Simulation summary

* P impurity at the Σ5 (210)[001] symmetric tilt grain boundary in face-centered cubic Cu, substitutional at a Cu site 1.7 Å from the GB plane, one solute per 0.86 nm²: r2SCAN meta-GGA (remark: this method missed its lab check) dopant or impurity segregation energy, bulk Cu substitutional site as zero (negative if trapped) -0.16 eV